First-principles data

Ti3MoAl2 (P-3m1); r²SCAN; compression modulus: 146 GPa
Zn5Al7 (P-3m1); r²SCAN; compression modulus: 90 GPa
CoAs2O6 (P-31m); r²SCAN; compression modulus: 172 GPa
OsTi7Al16O40 (Fmm2, No. 42); r²SCAN; compression modulus: 202 GPa
PbNbHf2 (P4/mmm, No. 123); r²SCAN; compression modulus: 121 GPa
AlGaSb2 (P-4m2, No. 115); r2SCAN+rVV10; compression modulus: 57 GPa
Al2Mn3B2 (Cmmm, No. 65); r²SCAN; compression modulus: 119 GPa
Rb2Bi4Se7 (P21/m); r²SCAN; compression modulus: 29 GPa
CoCN2 (P63/mmc, No. 194); r²SCAN; compression modulus: 124 GPa
Rh2O3(II)-type Ga2O3; r²SCAN; compression modulus: 235 GPa; vs measured: Ga2O3 (β, C2/m): bulk modulus 185 GPa (single crystal)
Cr5Ge3C (P63/mcm, No. 193); r2SCAN+rVV10; compression modulus: 85 GPa
Sr14Sn3As12 (R3); r²SCAN; compression modulus: 40 GPa
GaAg4Eu (Cmmm, No. 65); r²SCAN; compression modulus: 75 GPa
TlOs2Sc3 (P4/mmm, No. 123); r²SCAN; compression modulus: 117 GPa
Sn2Rb2Te3 (P21/c, No. 14); r2SCAN+rVV10; compression modulus: 15 GPa
Ru2CaB2 (I4/mmm, No. 139); r²SCAN; compression modulus: 106 GPa
Ir17MoMg36 (P4/mmm, No. 123); r²SCAN; compression modulus: 82 GPa
WTa3Mg2N6 (P63/mcm, No. 193); r²SCAN; compression modulus: 292 GPa
Au2Mn (I4/mmm, No. 139); r²SCAN; compression modulus: 131 GPa
cubic antiperovskite Mg3AsN; r²SCAN; compression modulus: 95 GPa
In2TeSe4 (I4/m, No. 87); r²SCAN; compression modulus: 19 GPa
V3GaZn2O11 (P-1, No. 2); r²SCAN; compression modulus: 137 GPa
Ti2K2O5 (C2/m, No. 12); r²SCAN; compression modulus: 69 GPa
RhNb8 (I4/mmm, No. 139); r²SCAN; compression modulus: 192 GPa